First-principles data

When a (001) slab of C₇H₁₄Ag₂N₄S₂ (P-1) (N termination above AgC, from the bulk band edges) is calculated with r2SCAN+rVV10, the ionization potential (IP) is 6.42 eV. We ran r2SCAN on a (113) slab of LaFeAsO (P4/nmm) (0.5 As (out of Fe₂As₂) termination above La, from the bulk band edges) and found that its ionization potential (IP) is 3.16 eV.